Simulation summary

| Formula | Space group | System | Functional | Result |
|---|---|---|---|---|
| Al1 Ce1 H2 Ir1 | P6₃/mmc, No. 194 | - | r²SCAN | mean Bader charge (Ce) 1.66 e; mean Bader charge (Ir) -2.37 e; mean Bader charge (Al) 1.53 e; mean Bader charge (H) -0.41 e |
| Pd1 Te2 | Pnnm, No. 58 | - | r2SCAN+rVV10 | mean Bader basin volume (Pd) 18.8 Å³; mean Bader basin volume (Te) 28.8 Å³ |
| RbPb3Cl7 | C2/m | - | r2SCAN+rVV10 | band centre from the valence band top (filled shells, Cl 3p) -1.75 eV |
| Mg1 Rh4 Sn1 Zn2 | R3̄m, No. 166 | 119Sn Mössbauer spectrum | r²SCAN | isomer shift against CaSnO3 or SnO2 (Sn) 1.31 mm/s; quadrupole splitting (Sn) 0.10 mm/s; field gradient Vzz (Sn) -1.16 ×10²¹ V/m²; field gradient's asymmetry (Sn) 0.00 |